r2SCAN+U predicts that Na2NiRhF8 in No. 65 has a c-axis hole effective mass of 2.6 m₀ and an a-axis hole effective mass of 2.7 m₀.

r2SCAN+rVV10 gives LaYGeCl2 in No. 156 a valence-band hole effective mass within the ab plane of 1.0 m₀ and a c-axis hole effective mass of 19 m₀.

r2SCAN+rVV10 gives RaBrCl in No. 62 a c-axis hole effective mass of 1.3 m₀, a m*h,b of 2.1 m₀ and an a-axis hole effective mass of 3.4 m₀.

r2SCAN+rVV10 predicts that C14H24Br3CoN4 in No. 2 has a hole mass along an axis tilted 4° from [11−1] of 0.75 m₀, a hole mass along an axis tilted 19° from [101] of 7.9 m₀ and a hole mass along an axis tilted 7° from [1−10] of 27 m₀.

DFT (r2SCAN) gives Ca3Ga2As4 in No. 58 an a-axis hole effective mass of 0.20 m₀, a c-axis hole effective mass of 0.56 m₀ and a m*h,b of 0.61 m₀.

r2SCAN+rVV10 gives RbTl2BrF2 in No. 11 a hole effective mass mh* at 16° from the (100) normal of 0.81 m₀, a m*h,b of 1.6 m₀ and a hole effective mass at 16° from the c axis of 2.0 m₀.

r2SCAN+U+rVV10 predicts that Rb3AgMn2Br8 in No. 164 has a valence-band hole effective mass within the ab plane of 1.3 m₀ and a c-axis hole effective mass of 25 m₀.

DFT (r2SCAN) predicts that Li2CdIrF8 in Cmmm has a m*h,b of 4.2 m₀ and an a-axis hole effective mass of 6.8 m₀.

DFT (r2SCAN) gives Sr7SiN6 in Pbcn a c-axis hole effective mass of 4.3 m₀, an a-axis hole effective mass of 12 m₀ and a m*h,b of 16 m₀.

DFT (r2SCAN) predicts that Na5Ca2Al(PO4)4 in No. 9 has a hole effective mass at 18° from the c axis of 4.7 m₀, a hole effective mass mh* at 18° from the (100) normal of 9.4 m₀ and a m*h,b of 19 m₀.

r2SCAN+rVV10 gives C26H26Cu2N8O8 in No. 2 a m*h (∥ [01−1]) of 1.8 m₀.

DFT (r2SCAN) gives Gd2(SO4)3 in R-3c a valence-band hole effective mass within the ab plane of 14 m₀ and a c-axis hole effective mass of 12 m₀.